With r2SCAN+rVV10, we obtain for La2H3 in R-3m a calculated band gap of 0.0 eV. Calculations on H3O5LiS in R3 with GGA-PBEsol yield a volume of 12 Å³/atom. Calculations on Pt3BaSe4 in P4/m with r²SCAN yield a magnetic moment of 0.0 μB/atom. With r²SCAN, we obtain for Cu17Ni2CoZr14 in P1 (remark: the magnetic order is undecided) a largest atomic moment of 0.73 μB, a magnetisation of 0.00 T, a size of the spin polarisation at Fermi level of 4 % and a lead of parallel spins over the best other order of -1 meV per magnetic atom.